When Ga$_{4}$P$_{2}$AsSb in No. 8 is calculated with MACE-MPA-0 (machine-learned potential), the volume is 23.6 Å³/atom. When La$_{3}$FeAl$_{2}$O$_{9}$ in No. 65 (+3% equibiaxial strain in (001)) is calculated with r2SCAN, the magnetic moment is 0.33 μB/atom. When Fe$_{4}$CoPt$_{2}$Ni in No. 8 (-2.25% equibiaxial strain in (001)) is calculated with PET-OMat-S (machine-learned potential), the energy relative to the unstrained cell is 10.16 meV/atom and the mean in-plane stress, positive in tension is -5.959 GPa. When L12 Pd$_{3}$Au in No. 221 is calculated with MACE-MPA-0 (machine-learned potential), the lowest optical phonon at the zone centre (negative if imaginary) is 114.6 cm⁻¹. We ran r2SCAN on MnFe$_{2}$Ni$_{9}$ in No. 123 and found that its density of states within about 0.4 eV of the Fermi level is 0.530 states/eV per atom, its spin polarisation near the Fermi level is -44.52 % and its largest spin moment on one atom is 3.613 μB. We ran PBEsol on hcp molybdenum (remark: doubtful) and found that its mean Fermi velocity is 5.216 10⁵ m/s. When LuCoMnO$_{4}$ in No. 160 (-3% equibiaxial strain in (0001)) is calculated with PBE, the density of states within about 0.2 eV of the Fermi level is 0.180 states/eV per atom, the spin polarisation near the Fermi level is -63.22 %, the largest spin moment on one atom is 3.526 μB and the mean in-plane stress, positive in tension is -7.827 GPa. When ThSbTe in No. 129 ((100) biaxial strain, ε$_{∥}$ = +2%, ε$_{⊥}$ = 0) is calculated with SevenNet-0 (machine-learned potential), the energy relative to the unstrained cell is 9.921 meV/atom and the mean in-plane stress, positive in tension is 2.561 GPa.